DFT results

Crystal	Case	Functional	Remark	Segregation energy from an interstitial site in bulk Si (negative if bound) (most stable site) [eV]
interstitial Cu at the Σ5 (310)[001] symmetric tilt grain boundary in diamond-cubic Si	q = 0, 1 solute atom per 0.94 nm²	DFT-PBEsol	not checked against measurements	-0.32